DFT results

With LDA on r2SCAN+rVV10 geometries, we obtain for an La_Hf–V_O pair at the 180° domain wall lying in the (100) plane of the polar o-phase (Pca2₁) of Hf0.5Zr0.5O2 (tetragonal distortion pattern retained, polar layers in registry, alternating cation planes along [001], q = +1, defect pair at fractional coordinates (0, 0, 0) and (0.25, -0.25, 0.25) of the nonpolar parent, 3-coordinate O site, 51 Å² of wall per pair) (remark: not checked against measurements; the defect changes its form as the wall passes; the defect's form is only metastable; uncorrected for its images' field, which can attract the wall) an energy difference between the two domains (absolute value) of 0.529 eV.

Calculations on an O vacancy at the 180° domain boundary on the (100) plane in polar Pca2₁ Hf0.5Zr0.5O2 (with the tetragonal pattern reversed and the polar layers in register, cations ordered in planes that alternate along c, charge +2, defect at (0.25, 0.25, 0.25) of the non-polar parent's cell, 4-fold O site, one defect per 51 Å² of wall) with HSE06 on r2SCAN+rVV10 geometries (remark: not checked against measurements; uncorrected for its images' field, which can attract the wall) yield an energy difference between the two domains (absolute value) of 0.054 eV.

Calculations on a vacancy of O at the 180° domain wall on (100) in polar orthorhombic (Pca21) HfO2 (with the tetragonal pattern reversed and the polar layers in register, charge 0, defect at (0.25, 0.75, 0.25) of the non-polar parent's cell, 3-fold O site, one defect per 51 Å² of wall) with LDA on r2SCAN+rVV10 geometries (remark: not checked against measurements) yield an energy difference between the two domains (absolute value) of 0.000 eV.

Calculations on an La_Hf–V_O pair at the 180° domain wall lying in the (010) plane of the polar o-phase (Pca2₁) of HfO2 (wall conserving the tetragonal pattern and polar-layer registry, q = +1 complex involving a 3-coordinate O site, at (0, 0, 0) and (0.25, -0.25, -0.25) in the paraelectric parent cell, one per 53 Å² of wall) with PBEsol on r2SCAN+rVV10 geometries (remark: not checked against measurements; the defect's form is only metastable; uncorrected for its images' field, which can attract the wall; the defect changes its form as the wall passes) yield an energy difference between the two domains (absolute value) of 0.408 eV.

Calculations on an Y_Hf–V_O pair at the 180° domain wall lying in the (100) plane of the polar o-phase (Pca2₁) of HfO2 (with the tetragonal pattern reversed and the polar layers in register, charge +1, defect at (0, 0, 0) and (0.25, -0.25, 0.25) of the non-polar parent's cell, 3-fold O site, one defect per 51 Å² of wall) with r2SCAN on r2SCAN+rVV10 geometries (remark: not checked against measurements; the defect changes its form as the wall passes; uncorrected for its images' field, which can attract the wall) yield an energy difference between the two domains (absolute value) of 0.015 eV.

Calculations on an Gd_Hf–V_O pair at the 180° domain wall lying in the (010) plane of the polar o-phase (Pca2₁) of HfO2 (wall conserving the tetragonal pattern and polar-layer registry, q = +1 complex involving a 3-coordinate O site, at (0, 0, 0) and (0.25, -0.25, -0.25) in the paraelectric parent cell, one per 53 Å² of wall) with PBEsol on r2SCAN+rVV10 geometries (remark: not checked against measurements; the defect's form is only metastable; uncorrected for its images' field, which can attract the wall; the defect changes its form as the wall passes) yield an energy difference between the two domains (absolute value) of 0.151 eV.

Calculations on an Si_Hf–V_O pair at the 180° domain wall lying in the (010) plane of the polar o-phase (Pca2₁) of Hf0.5Zr0.5O2 (tetragonal distortion pattern retained, polar layers in registry, alternating cation planes along [001], q = 0, defect pair at fractional coordinates (0, 0, 0) and (0.25, -0.25, 0.25) of the nonpolar parent, 3-coordinate O site, 53 Å² of wall per pair) with r2SCAN+rVV10 (remark: not checked against measurements; the defect partly reverses its neighbours) yield an energy difference between the two domains (absolute value) of 0.340 eV.

Calculations on the Y_Hf–V_O defect pair at a 90° head-to-tail domain wall on the (011) plane of ferroelectric Hf0.5Zr0.5O2 (Pca21) (a twin that exchanges b and c, by the operation (a,c,b), cations ordered in planes that alternate along a, charge +1, defect at (0, 0, 0) and (0.25, -0.25, -0.25) of the non-polar parent's cell, 3-fold O site, one defect per 75 Å² of wall) with r2SCAN+rVV10 (remark: not checked against measurements; the periodic cell distorts the wall's potential step; uncorrected for its images' field, which can attract the wall) yield an energy difference between the two domains (absolute value) of 0.000 eV.

With HSE06 on r2SCAN+rVV10 geometries, we obtain for N substituting for O at the 180° domain wall on (010) in ferroelectric orthorhombic (Pca2_1) Hf0.5Zr0.5O2 (with the tetragonal pattern kept and the polar layers in register, cations ordered in planes that alternate along c, at +1% biaxial strain across the polar axis, charge -1, defect at (0.25, 0.75, 0.25) of the non-polar parent's cell, 3-fold O site, one defect per 53 Å² of wall) (remark: not checked against measurements; uncorrected for its images' field, which can attract the wall) an energy difference between the two domains (absolute value) of 0.014 eV.

Calculations on Al in place of Hf paired with a vacancy of O at the 180° domain wall on (100) in polar orthorhombic (Pca21) Hf0.5Zr0.5O2 (with the tetragonal pattern reversed and the polar layers in register, cations ordered in planes that alternate along c, charge +1, defect at (0, 0, 0) and (-0.25, -0.25, -0.25) of the non-polar parent's cell, 3-fold O site, one defect per 51 Å² of wall) with LDA on r2SCAN+rVV10 geometries (remark: not checked against measurements; the defect changes its form as the wall passes; the defect's form is only metastable; uncorrected for its images' field, which can attract the wall) yield an energy difference between the two domains (absolute value) of 0.073 eV.

With HSE06 on r2SCAN+rVV10 geometries, we obtain for Al in place of Hf paired with a vacancy of O at the 180° domain wall on (010) in polar orthorhombic (Pca21) HfO2 (with the tetragonal pattern reversed and the polar layers in register, which is locally Pbca, charge +1, defect at (0, 0, 0) and (-0.25, -0.25, 0.25) of the non-polar parent's cell, 3-fold O site, one defect per 53 Å² of wall) (remark: not checked against measurements; uncorrected for its images' field, which can attract the wall) an energy difference between the two domains (absolute value) of 0.001 eV.